{"formula": "BeZn₄S₅", "sg": "R3m", "xc": "PBEsol", "remark": "without LO-TO splitting", "highest Γ-point phonon frequency [cm^-1]": 595}
{"formula": "CoGa₂", "sg": "I4/mmm", "xc": "MACE-MPA-0 (machine-learned potential)", "arithmetic mean of the Voigt and Reuss shear moduli [GPa]": 46.64, "Young's modulus (Voigt–Reuss–Hill average) [GPa]": 120.7, "C11 [GPa]": 170.1, "C12 [GPa]": 46.01, "C13 [GPa]": 72.53, "C33 [GPa]": 160.2}
{"formula": "Pt₆Ge₃Si", "sg": "C2/m", "case": "Ge_{Pt}⁰ defect (next to 3 Ge, 5 Pt and 2 Si), 30-atom supercell, elemental reference states", "xc": "LDA", "remark": "doubtful: it includes the strain energy of another functional's geometry", "defect formation energy [eV]": 1.41}
{"formula": "K2Sb2STeSe2", "sg": "P1", "xc": "LDA", "remark": "doubtful: it includes the strain energy of another functional's geometry", "mixing enthalpy with respect to P1 K₂Sb₂SSe₃ and P1 K₂Sb₂STe₃ [meV per atom]": -0.559}
{"formula": "ScZr4Ru5", "sg": "P4/mmm", "case": "(110) surface, 6.8 Å film", "xc": "vdW-DF-cx", "calculated bandgap energy [eV]": 0.00}
{"formula": "Sn₄S₂OSe₃Te₂", "sg": "Pm", "xc": "r2SCAN+rVV10", "average distance from S to its 3 nearest neighbors [angstrom]": 2.603, "average distance from O to its 3 nearest neighbors [angstrom]": 2.245}
{"formula": "TiS₂I₂", "case": "Hf_{Ti} defect in a sheet, substituted fraction x = 1/8", "xc": "HISS", "ionisation energy [eV]": 6.76}
{"formula": "(1 0 1)-oriented Au₂Sn surface", "sg": "I4/mmm", "case": "slab thickness = 10.2 Å", "xc": "r²SCAN", "specific surface energy [J/m2]": 0.59}